Calculated properties

1. cubic LiCe₃Se₄ (Pm3̄m): r2SCAN+rVV10 density 5.83 g/cm³, energy above competing phases 2 meV/atom, cohesive energy 5.21 eV/atom, states at Fermi level 0.42 per eV per atom
2. tetragonal Sr₂Nb₅O₉ (P4/mmm): GGA-PBEsol density 6.37 g/cm³, energy above competing phases 41 meV/atom, states at Fermi level 0.17 per eV per atom
3. monoclinic SnTaNbO₆ (Cm): r²SCAN density 6.06 g/cm³, energy above competing phases 86 meV/atom, cohesive energy 6.43 eV/atom
4. takedaite (calcium orthoborate): r²SCAN density 3.13 g/cm³, energy above competing phases -52 meV/atom, cohesive energy 6.39 eV/atom; vs lab value: density = 3.096 g/cm³ (calculated from X-ray cell)
5. Ca2Cu (Pnma): rev-vdW-DF2 density 2.70 g/cm³, energy above competing phases -6 meV/atom, states at Fermi level 0.74 per eV per atom
6. NaCrF4 (P21/c): r2SCAN+U density 3.37 g/cm³, energy above competing phases -8 meV/atom
7. trigonal InNb₆Te₈ (P3̄): r²SCAN density 7.57 g/cm³, energy above competing phases 22 meV/atom, cohesive energy 4.44 eV/atom, states at Fermi level 0.35 per eV per atom
8. Fe2CoGa4 (C2/m): r²SCAN density 7.77 g/cm³, energy above competing phases 130 meV/atom, cohesive energy 3.66 eV/atom, states at Fermi level 0.31 per eV per atom
9. tetragonal GdNi₂Ge₂ (I4/mmm): r²SCAN density 8.65 g/cm³, energy above competing phases -43 meV/atom, cohesive energy 4.91 eV/atom, states at Fermi level 0.67 per eV per atom
10. cubic NiSi₆₄ (P4̄3m), NM calculation: r2SCAN+rVV10 density 2.40 g/cm³, cohesive energy 4.80 eV/atom
11. orthorhombic LaCu₂Al₅ (Immm): r²SCAN density 4.75 g/cm³, energy above competing phases -18 meV/atom, cohesive energy 4.13 eV/atom, states at Fermi level 0.29 per eV per atom
12. monoclinic MoTe₁₆Se₇O₅₆ (Cm): HSE06+D3 density 4.94 g/cm³, energy above competing phases 29 meV/atom